Relaxed structures from a DFT study of the ligand transfer F* + Hacac → acac* + HF, which hands acac to a top Ba atom (originally bonded to 7 F) on BaF2(111)

They can include metastable forms and reference structures, such as a clean host or a free molecule. Learned potentials proposed many of the starting structures, and made any amorphous part.

A slab (Ba27C5F54H8O2), relaxed in r2SCAN+rVV10 with the first 18 atoms held:
96
Lattice="13.0726 0 0 6.5363 11.3212 0 0 0 27.5" pbc="T T F"
F 0 -0.001 6
F 4.357 -0.001 6
F 8.715 -0.001 6
F 2.179 3.773 6
F 6.536 3.773 6.001
F 10.894 3.773 6.001
F 4.357 7.547 6.001
F 8.715 7.547 6.001
F 13.072 7.547 6
Ba 4.357 2.515 6.801
Ba 8.715 2.515 6.802
Ba 13.072 2.515 6.801
Ba 6.536 6.289 6.801
Ba 10.893 6.289 6.801
Ba 15.251 6.289 6.801
Ba 8.715 10.063 6.801
Ba 13.072 10.063 6.801
Ba 17.43 10.063 6.801
F 2.178 1.257 7.709
F 6.536 1.257 7.7
F 10.894 1.257 7.709
F 4.357 5.031 7.706
F 8.714 5.031 7.706
F 13.073 5.031 7.706
F 6.536 8.805 7.716
F 10.894 8.804 7.707
F 15.251 8.804 7.705
F 4.355 2.516 9.436
F 8.717 2.515 9.436
F 13.072 2.517 9.437
F 6.535 6.291 9.439
F 10.894 6.288 9.436
F 15.252 6.289 9.435
F 8.716 10.062 9.439
F 13.072 10.061 9.434
F 17.43 10.061 9.439
Ba 6.533 1.256 10.331
Ba 4.356 5.033 10.344
Ba 8.715 5.034 10.344
Ba 13.073 5.031 10.347
Ba 10.892 8.803 10.348
Ba 15.253 8.802 10.344
Ba 2.173 1.255 10.355
Ba 10.9 1.254 10.351
Ba 6.538 8.81 10.365
F 6.534 3.771 11.247
F 15.248 11.32 11.247
F -0.001 -0.001 11.264
F 4.359 0 11.254
F 2.179 3.777 11.26
F 10.893 3.774 11.259
F 4.358 7.547 11.267
F 8.715 7.546 11.258
F 13.075 7.546 11.258
F 2.181 1.272 12.997
F 6.539 1.26 12.971
F 10.885 1.256 12.998
F 4.359 5.034 12.989
F 8.708 5.026 12.991
F 13.076 5.038 12.987
F 6.529 8.798 13.026
F 10.911 8.796 12.989
F 15.25 8.8 12.986
Ba 4.363 0.001 13.885
Ba 8.702 0.003 13.868
Ba 13.076 0.014 13.949
Ba 6.533 3.759 13.869
Ba 10.892 3.773 13.889
Ba 15.251 3.776 13.895
Ba 4.356 7.547 13.901
Ba 8.729 7.542 13.911
Ba 13.075 7.545 13.894
F 8.765 10.073 14.636
F 4.367 2.52 14.706
F 8.707 2.513 14.72
F 13.065 2.553 14.696
F 6.521 6.251 14.739
F 10.906 6.275 14.71
F 15.255 6.291 14.722
F 13.08 10.066 14.709
F 17.369 10.051 14.725
H 7.73 9.341 16.478
O 7.967 8.372 16.676
O 6.692 10.538 16.671
H 7.066 5.866 16.876
H 16.97 10.713 16.939
C 6.996 7.878 17.423
C 5.807 10.003 17.381
C 7.179 6.455 17.791
C 5.918 8.642 17.795
C 17.676 10.801 17.77
H 11.409 0.53 17.875
H 8.188 6.296 18.174
H 5.152 8.201 18.416
H 6.445 6.133 18.526
H 17.203 10.431 18.677

A slab (Ba27C5F54H8O2), relaxed in r2SCAN+rVV10 with the first 18 atoms held:
96
Lattice="13.0726 0 0 6.5363 11.3212 0 0 0 27.5" pbc="T T F"
F 0 -0.001 6
F 4.357 -0.001 6
F 8.715 -0.001 6
F 2.179 3.773 6
F 6.536 3.773 6.001
F 10.894 3.773 6.001
F 4.357 7.547 6.001
F 8.715 7.547 6.001
F 13.072 7.547 6
Ba 4.357 2.515 6.801
Ba 8.715 2.515 6.802
Ba 13.072 2.515 6.801
Ba 6.536 6.289 6.801
Ba 10.893 6.289 6.801
Ba 15.251 6.289 6.801
Ba 8.715 10.063 6.801
Ba 13.072 10.063 6.801
Ba 17.43 10.063 6.801
F 2.179 1.257 7.7
F 6.536 1.257 7.705
F 10.893 1.258 7.704
F 4.358 5.031 7.709
F 8.715 5.031 7.706
F 13.072 5.031 7.708
F 6.536 8.805 7.708
F 10.894 8.805 7.707
F 15.251 8.804 7.714
F 4.358 2.517 9.435
F 8.714 2.515 9.434
F 13.071 2.517 9.434
F 6.538 6.287 9.436
F 10.893 6.288 9.436
F 15.25 6.287 9.438
F 8.715 10.061 9.436
F 13.074 10.062 9.439
F 17.428 10.064 9.438
Ba 2.177 1.26 10.332
Ba 6.537 1.258 10.344
Ba 10.891 1.258 10.343
Ba 8.715 5.03 10.346
Ba 6.532 8.801 10.35
Ba 10.899 8.801 10.347
Ba 4.358 5.035 10.353
Ba 13.072 5.034 10.352
Ba 15.253 8.799 10.364
F 0 0.002 11.247
F 4.354 0.001 11.246
F 8.714 -0.001 11.261
F 2.178 3.772 11.258
F 6.538 3.772 11.261
F 10.893 3.773 11.259
F 4.358 7.546 11.256
F 8.717 7.546 11.257
F 13.073 7.546 11.267
F 2.176 1.258 12.973
F 6.534 1.26 12.985
F 10.891 1.269 12.982
F 4.364 5.019 12.997
F 8.721 5.022 12.987
F 13.062 5.021 12.995
F 6.545 8.811 12.995
F 10.893 8.811 12.993
F 15.248 8.807 13.021
Ba 0.006 0.007 13.871
Ba 4.341 0.009 13.866
Ba 8.715 0.003 13.892
Ba 2.178 3.768 13.892
Ba 6.539 3.771 13.896
Ba 10.894 3.772 13.896
Ba 4.37 7.535 13.936
Ba 8.72 7.545 13.885
Ba 13.069 7.539 13.925
F 4.357 2.503 14.71
F 8.716 2.509 14.727
F 13.071 2.504 14.72
F 15.239 6.249 14.674
F 6.572 6.276 14.689
F 10.882 6.283 14.708
F 8.713 10.068 14.724
F 13.044 10.097 14.7
F 17.444 10.123 14.681
H 15.183 7.657 16.521
O 16.755 7.954 16.646
O 14.236 7.961 16.719
H 12.459 9.914 16.826
H 5.795 9.295 16.982
C 16.76 9.071 17.213
C 14.326 9.126 17.339
H 18.019 10.792 17.465
C 15.54 9.72 17.577
C 18.063 9.71 17.585
C 13.022 9.703 17.738
H 15.568 10.67 18.093
H 12.461 8.973 18.324
H 13.148 10.619 18.309
H 18.272 9.499 18.638

A slab (Ba27C5F54H8O2), relaxed in r2SCAN+rVV10 with the first 18 atoms held:
96
Lattice="13.0726 0 0 6.5363 11.3212 0 0 0 27.5" pbc="T T F"
F 0 -0.001 6
F 4.357 -0.001 6
F 8.715 -0.001 6
F 2.179 3.773 6
F 6.536 3.773 6.001
F 10.894 3.773 6.001
F 4.357 7.547 6.001
F 8.715 7.547 6.001
F 13.072 7.547 6
Ba 4.357 2.515 6.801
Ba 8.715 2.515 6.802
Ba 13.072 2.515 6.801
Ba 6.536 6.289 6.801
Ba 10.893 6.289 6.801
Ba 15.251 6.289 6.801
Ba 8.715 10.063 6.801
Ba 13.072 10.063 6.801
Ba 17.43 10.063 6.801
F 2.179 1.259 7.711
F 6.536 1.256 7.703
F 10.894 1.257 7.709
F 4.356 5.031 7.708
F 8.715 5.031 7.704
F 13.073 5.03 7.713
F 6.536 8.805 7.707
F 10.891 8.805 7.699
F 15.252 8.806 7.706
F 4.357 2.515 9.436
F 8.718 2.513 9.433
F 13.074 2.515 9.44
F 6.535 6.289 9.437
F 10.896 6.286 9.437
F 15.251 6.289 9.438
F 8.709 10.068 9.437
F 13.071 10.061 9.433
F 17.43 10.064 9.437
Ba 6.539 1.253 10.34
Ba 10.895 1.257 10.35
Ba 8.718 5.029 10.341
Ba 6.533 8.806 10.346
Ba 10.885 8.805 10.332
Ba 15.252 8.806 10.348
Ba 2.179 1.269 10.358
Ba 4.351 5.029 10.352
Ba 13.082 5.025 10.365
F 6.54 3.768 11.242
F 13.064 7.555 11.244
F 10.893 11.32 11.249
F 0.002 0 11.267
F 8.72 0.004 11.261
F 2.189 3.774 11.291
F 10.89 3.767 11.262
F 4.358 7.548 11.259
F 8.706 7.544 11.254
F 6.551 1.244 12.978
F 10.895 1.249 13.001
F 2.183 1.262 13.005
F 4.382 5.028 12.992
F 8.72 5.026 12.984
F 13.05 5.012 12.997
F 6.523 8.806 12.997
F 10.859 8.807 12.967
F 15.263 8.84 12.983
Ba 0.011 0.009 13.896
Ba 6.544 3.761 13.865
Ba 10.903 3.771 13.899
Ba 8.703 7.542 13.886
Ba 17.424 7.542 13.894
Ba 13.036 7.568 13.864
Ba 10.891 11.309 13.879
Ba 15.253 11.317 13.902
Ba 2.219 3.783 13.973
F 15.165 6.324 14.494
F 4.41 2.459 14.699
F 8.713 2.515 14.727
F 13.075 2.509 14.731
F 6.552 6.265 14.725
F 10.874 6.294 14.709
F 8.709 10.054 14.717
F 13.061 10.071 14.692
F 17.453 10.072 14.781
O 3.658 5.151 16.394
H 15.976 6.614 16.431
H 5.379 3.387 16.748
O 16.025 7.571 16.746
H 6.682 4.611 16.994
C 4.69 5.379 17.062
H 17.45 9.753 17.055
C 5.685 4.28 17.294
C 17.146 7.712 17.44
C 4.945 6.672 17.622
C 17.369 9.094 17.927
H 5.858 6.844 18.175
H 5.739 4.048 18.361
H 18.27 9.165 18.532
H 16.506 9.425 18.509

A slab (Ba27C5F53H7O2), relaxed in r2SCAN+rVV10 with the first 18 atoms held:
94
Lattice="13.0726 0 0 6.5363 11.3212 0 0 0 27.5" pbc="T T F"
F 0 -0.001 6
F 4.357 -0.001 6
F 8.715 -0.001 6
F 2.179 3.773 6
F 6.536 3.773 6.001
F 10.894 3.773 6.001
F 4.357 7.547 6.001
F 8.715 7.547 6.001
F 13.072 7.547 6
Ba 4.357 2.515 6.801
Ba 8.715 2.515 6.802
Ba 13.072 2.515 6.801
Ba 6.536 6.289 6.801
Ba 10.893 6.289 6.801
Ba 15.251 6.289 6.801
Ba 8.715 10.063 6.801
Ba 13.072 10.063 6.801
Ba 17.43 10.063 6.801
F 2.177 1.26 7.71
F 6.538 1.258 7.711
F 10.893 1.258 7.712
F 4.356 5.032 7.693
F 8.714 5.028 7.714
F 13.075 5.029 7.716
F 6.534 8.805 7.706
F 10.892 8.804 7.684
F 15.253 8.804 7.716
F 4.359 2.515 9.435
F 8.718 2.512 9.446
F 13.069 2.515 9.44
F 6.538 6.29 9.435
F 10.894 6.277 9.438
F 15.251 6.289 9.438
F 8.706 10.069 9.43
F 13.079 10.065 9.437
F 17.427 10.068 9.437
Ba 4.357 5.032 10.336
Ba 6.529 8.807 10.346
Ba 10.883 8.806 10.297
Ba 2.176 1.27 10.357
Ba 6.538 1.267 10.361
Ba 10.894 1.258 10.353
Ba 8.706 5.021 10.365
Ba 13.087 5.019 10.361
Ba 15.262 8.799 10.358
F 8.711 7.548 11.235
F 13.061 7.551 11.216
F 10.891 11.314 11.229
F 13.068 0.001 11.265
F 2.184 3.77 11.288
F 6.521 3.778 11.288
F 10.909 3.779 11.284
F 4.365 7.56 11.274
F 15.259 11.301 11.275
F 4.311 5.085 12.92
F 10.873 8.799 12.928
F 6.556 1.242 12.991
F 2.161 1.261 12.996
F 10.891 1.262 13.002
F 8.715 5.023 13.003
F 13.144 5.064 13.031
F 15.252 8.719 13.039
F 6.522 8.809 12.993
Ba 12.981 7.575 13.818
Ba 8.716 0.002 13.898
Ba 13.073 0.009 13.9
Ba 10.896 3.773 13.91
Ba 4.415 7.528 13.937
Ba 8.723 7.555 13.862
Ba 10.888 11.288 13.851
Ba 2.253 3.761 13.977
Ba 6.468 3.798 13.965
F 4.358 2.375 14.577
F 8.708 2.517 14.713
F 13.085 2.524 14.714
F 10.885 6.298 14.707
F 6.627 6.359 14.689
F 13.071 10.047 14.707
F 8.712 10.055 14.691
F 17.426 10.055 14.702
O 15.028 6.392 15.25
O 4.323 4.93 15.703
C 15.299 6.846 16.414
H 14.143 8.669 16.415
C 4.376 5.612 16.751
C 14.28 7.774 17.033
H 6.453 5.769 17.088
C 16.462 6.561 17.135
H 13.313 7.262 17.081
C 5.577 5.427 17.645
H 5.709 4.363 17.85
H 14.553 8.089 18.038
H 16.586 7.053 18.09
H 5.508 5.974 18.583

A slab (Ba27C5F54H8O2), relaxed in r2SCAN+rVV10 with the first 18 atoms held:
96
Lattice="13.0726 0 0 6.5363 11.3212 0 0 0 27.5" pbc="T T F"
F 0 -0.001 6
F 4.357 -0.001 6
F 8.715 -0.001 6
F 2.179 3.773 6
F 6.536 3.773 6.001
F 10.894 3.773 6.001
F 4.357 7.547 6.001
F 8.715 7.547 6.001
F 13.072 7.547 6
Ba 4.357 2.515 6.801
Ba 8.715 2.515 6.802
Ba 13.072 2.515 6.801
Ba 6.536 6.289 6.801
Ba 10.893 6.289 6.801
Ba 15.251 6.289 6.801
Ba 8.715 10.063 6.801
Ba 13.072 10.063 6.801
Ba 17.43 10.063 6.801
F 2.178 1.257 7.705
F 6.536 1.257 7.7
F 10.894 1.258 7.705
F 4.357 5.031 7.708
F 8.715 5.031 7.708
F 13.072 5.031 7.706
F 6.536 8.804 7.715
F 10.893 8.805 7.708
F 15.251 8.805 7.708
F 4.356 2.515 9.435
F 8.717 2.517 9.435
F 13.073 2.515 9.435
F 6.537 6.288 9.438
F 10.894 6.289 9.437
F 15.249 6.287 9.436
F 8.713 10.062 9.439
F 13.072 10.061 9.436
F 17.432 10.064 9.438
Ba 2.176 1.258 10.344
Ba 6.538 1.26 10.331
Ba 10.896 1.258 10.344
Ba 13.072 5.03 10.347
Ba 10.889 8.801 10.348
Ba 15.255 8.801 10.349
Ba 4.357 5.034 10.351
Ba 8.715 5.035 10.352
Ba 6.535 8.8 10.364
F 4.361 0.002 11.245
F 8.715 0.002 11.248
F 0 -0.001 11.264
F 6.537 3.771 11.255
F 10.894 3.773 11.259
F 15.248 3.771 11.26
F 4.356 7.545 11.251
F 8.715 7.547 11.27
F 13.07 7.546 11.259
F 2.18 1.259 12.986
F 6.54 1.257 12.971
F 10.897 1.268 12.985
F 4.349 5.015 12.993
F 8.726 5.024 12.995
F 13.067 5.023 12.988
F 6.539 8.808 13.021
F 10.894 8.811 12.995
F 15.243 8.811 12.995
Ba 4.374 0.01 13.864
Ba 8.711 0.006 13.872
Ba 13.071 0.002 13.897
Ba 6.537 3.766 13.888
Ba 10.895 3.774 13.895
Ba 15.248 3.77 13.897
Ba 8.717 7.54 13.93
Ba 13.069 7.547 13.889
Ba 17.417 7.529 13.927
F 4.358 2.503 14.71
F 8.717 2.507 14.712
F 13.071 2.508 14.732
F 6.55 6.247 14.667
F 10.907 6.286 14.712
F 15.214 6.277 14.689
F 8.743 10.102 14.709
F 13.076 10.069 14.724
F 17.415 10.115 14.687
H 6.584 7.647 16.523
O 5.012 7.896 16.639
O 7.523 7.974 16.726
H 9.247 9.967 16.855
H 15.931 9.164 16.951
C 18.041 9.011 17.21
C 7.398 9.131 17.354
H 16.727 10.693 17.43
C 16.714 9.611 17.56
C 6.167 9.69 17.591
C 8.684 9.742 17.764
H 19.182 10.636 18.11
H 8.529 10.653 18.337
H 9.26 9.026 18.354
H 16.499 9.403 18.613
